First-principles data

[DFT-PBEsol] trigonal ordered Hf0.5Zr0.5CuGa (P-3m1) (remark: doubtful: the cells may differ in a second way, such as a distortion that only some of them made, so their differences needn't come from the stated change): energy relative to the P-6m2 order with 50% unlike pairs = -2.278 meV/atom